DFT results

compound; symmetry; case; method; result
Fe3Co2Pd4Ni3; Pmm2; neutral Pd vacancy (site 2 of 4), 48-atom cell; DFT (r2SCAN); "density of states within about 0.4 eV of the Fermi level 0.599 states/eV per atom; spin polarisation near the Fermi level -53.82 %; net spin moment of the cell 66.7 μB; largest spin moment on one atom 3.397 μB"
Sc5HfN4; C2/m; (100) surface, 13.4 Å film; DFT (r2SCAN); "mean distance to the nearest neighbour 2.205 Å; distance between the film's outermost nuclei 11.26 Å; shortest distance between two atoms 2.175 Å"